DFT results

| formula | symmetry | method | result |
|---|---|---|---|
| tetragonal MoNi12Sb3 | P4/mmm, No. 123 | r2SCAN | N(E_F) with SOC 0.84 per eV per atom |
| monoclinic Br5ClLa2 | Pm, No. 6 | r2SCAN+rVV10 | minimum La–Cl interatomic distance 2.96 Å; minimum La–Br interatomic distance 3.08 Å |
| tetragonal Ag3CuTi8 | P4/mmm, No. 123 | r2SCAN | G-modulus 52.5 GPa; tensile modulus 138 GPa; Poisson's ratio ν 0.31; ρ 6.42 g/cm3; K 124 GPa; Ranganathan–Ostoja-Starzewski anisotropy index 1.8 |
| tetragonal Au8BaZn4 | I4/mmm, No. 139 | r2SCAN | Ba-5d N(E_F) per eV per Ba atom 0.44; Au-5d N(E_F) per eV per Au atom 0.066; Zn-3d N(E_F) per eV per Zn atom 0.007 |
| rhombohedral Co7Ga2Sc3 | R-3m, No. 166 | r2SCAN | mean net atomic charge of Sc from Bader analysis 1.54 e; mean net atomic charge of Co from Bader analysis -0.60 e; mean net atomic charge of Ga from Bader analysis -0.21 e |
| tetragonal AlCuTi2 | P4/mmm, No. 123 | r2SCAN | largest local spin moment inside an integration sphere 0.59 μ_B |
| monoclinic C18H14N2O4Zn | C2/c, No. 15 | r2SCAN+rVV10 | Pugh ratio (K/G) 1.99; longitudinal wave speed c_L 2.91 km s⁻¹; transverse wave speed c_T 1.59 km s⁻¹; average sound velocity 1.78 km s⁻¹; T_Debye 243 K; minimum phonon thermal conductivity 0.71 W m⁻¹ K⁻¹ |
| monoclinic Br7Rb3Th | Cm, No. 8 | r2SCAN+rVV10 | energy above hull (E_hull) 52 meV/atom; atomization energy per atom 3.73 eV atom⁻¹; ρ 4.05 g/cm3; ΔH_f (incl. SOC) -1.976 eV atom⁻¹ |